C2/c Y2SiO5(11-1) on P21/m In6S7(001) was studied in r²SCAN+rVV10 with HSE06 band edges, where its valence band step from the substrate to the film equals -2.52 eV and its conduction band step from the substrate to the film equals 3.34 eV.